crystal; symmetry; theory; result
BaBAsS4; Pnma; r2SCAN+rVV10; "effective mass of holes in the c direction 1.2 m₀; hole effective mass along [010] 2.2 m₀; hole effective mass along the a axis 4.7 m₀"
zeolite Li-ABW (LiAlSiO4·H2O); -; r²SCAN; "hole effective mass along the a axis 3.8 m₀; effective mass of holes in the c direction 14 m₀; hole effective mass along [010] 16 m₀"
monoclinic Ta2AgO6; C2/m; r²SCAN; "hole effective mass m_h* at 6° from [001] 0.49 m₀; effective hole mass along a direction tilted 6° from the normal to the b–c plane 2.5 m₀; hole effective mass along [010] 24 m₀"
C9H13NO6; P21; r2SCAN+rVV10; hole effective mass along [010] 2.7 m₀
triclinic ZnCd2AgF8; P-1; r²SCAN; "effective mass of holes in the c direction 1.9 m₀; hole mass 2° off [1−10] 11 m₀"
orthorhombic LuCmSe3; Cmcm; r2SCAN+rVV10; "effective mass of holes in the c direction 0.27 m₀; hole effective mass along [010] 1.2 m₀; hole effective mass along the a axis 1.3 m₀"
monoclinic Pr2CeCs2Se6; C2/m; r2SCAN+rVV10; "m_h* (10° from a) 1.1 m₀; hole effective mass along [010] 1.6 m₀; valence-band hole effective mass at an angle of 10° to the reciprocal axis c* 5.1 m₀"
C15H12N2O6; P-1; r2SCAN+rVV10; "hole mass 6° off [1−10] 9.7 m₀; hole mass 6° off [110] 15 m₀"
triclinic RuCuO3F; P-1; r²SCAN; "hole mass 22° off [1−11] 2.1 m₀; hole mass 23° off [10−1] 3.4 m₀; hole mass 17° off [110] 6.9 m₀"
C9H9Br3; P-1; r2SCAN+rVV10; "effective hole mass along a direction tilted 24° from the normal to the b–c plane 4.0 m₀; hole effective mass m_h* at 8° from [001] 4.6 m₀; hole mass 9° off the (010) normal 18 m₀"
Li2BiIO6; R-3; r²SCAN; "ab-plane hole mass 2.2 m₀; effective mass of holes in the c direction 1.0 m₀"
triclinic WBa3O6; P-1; r²SCAN; "effective hole mass along a direction tilted 7° from the normal to the b–c plane 2.1 m₀; valence-band hole effective mass at an angle of 12° to the reciprocal axis c* 9.6 m₀; m_h* (13° from b) 12 m₀"
rhombohedral Eu2SBr2; R-3m; r2SCAN+rVV10; ab-plane hole mass 4.9 m₀
trigonal Ca2H2(CN2); P-3m1; r²SCAN; "ab-plane hole mass 2.5 m₀; effective mass of holes in the c direction 0.83 m₀"
C12H16N2O4S; C2; r2SCAN+rVV10; "hole mass 10° off [10−1] 14 m₀; valence-band hole effective mass at an angle of 24° to the reciprocal axis c* 24 m₀; hole effective mass along [010] 37 m₀"
tetragonal ZrIn2Br6; P4/mnc; r2SCAN+rVV10; "ab-plane hole mass 1.2 m₀; effective mass of holes in the c direction 1.0 m₀"
FrAsBrF3; C2/m; r²SCAN; "valence-band hole effective mass at an angle of 20° to the reciprocal axis c* 1.1 m₀; hole effective mass along [010] 7.8 m₀; effective hole mass m_h parallel to [10−1] 37 m₀"
triclinic C8H12BiCu2I5N4; P-1; r2SCAN+rVV10; m_h* (2° from a) 13 m₀
monoclinic C5H2F4N2; P2_1/c; r2SCAN+rVV10; "hole effective mass along [010] 12 m₀; effective mass of holes in the c direction 14 m₀"
orthorhombic NbO(N2H6)F5·H2O; Pnma; r2SCAN+rVV10; "hole effective mass along [010] 4.9 m₀; effective mass of holes in the c direction 9.7 m₀; hole effective mass along the a axis 28 m₀"
rhombohedral Pb4CmF11; R3m; r²SCAN; ab-plane hole mass 11 m₀
monoclinic RbCs5Cl6; C2/m; r2SCAN+rVV10; "effective hole mass m_h parallel to [10−1] 2.8 m₀; effective hole mass m_h parallel to [101] 12 m₀; hole effective mass along [010] 15 m₀"
K2TlAlO4; I-4; r²SCAN; "ab-plane hole mass 9.9 m₀; effective mass of holes in the c direction 26 m₀"
triclinic C12H8Cl2O9Pb2S2; P-1; r2SCAN+rVV10; "hole mass 10° off [101] 1.9 m₀; m_h* (23° from b) 8.3 m₀; effective hole mass along a direction tilted 20° from the normal to the b–c plane 17 m₀"
monoclinic P2Se; Pm; r2SCAN+rVV10; "valence-band hole effective mass at an angle of 7° to the reciprocal axis c* 0.45 m₀; m_h* (7° from a) 1.8 m₀; hole effective mass along [010] 2.0 m₀"
monoclinic Cr2GaNa3S6; C2/m; r²SCAN; "hole effective mass along the a axis 1.3 m₀; hole effective mass along [010] 1.6 m₀; hole effective mass m_h* normal to the (001) plane 11 m₀"
monoclinic CsSBr2; C2; r2SCAN+rVV10; "hole mass 5° off [10−1] 1.2 m₀; hole effective mass along [010] 5.5 m₀; effective hole mass along a direction tilted 23° from the normal to the b–c plane 6.2 m₀"
Ac3AuO6; P2/m; r²SCAN; "hole effective mass m_h* at 8° from [001] 1.7 m₀; hole effective mass along [010] 1.8 m₀; effective hole mass along a direction tilted 8° from the normal to the b–c plane 4.8 m₀"
Co3TeO6; R3; r2SCAN+U; "ab-plane hole mass 4.3 m₀; effective mass of holes in the c direction 4.8 m₀"
monoclinic UBeBaN3; P2_1/m; r²SCAN; "valence-band hole effective mass at an angle of 3° to the reciprocal axis c* 23 m₀; m_h* (3° from a) 36 m₀"
rhombohedral AmK6O6; R-3; r²SCAN; "ab-plane hole mass 11 m₀; effective mass of holes in the c direction 23 m₀"
C27H41NO8S; P1; r2SCAN+rVV10; m_h* (2° from a) 39 m₀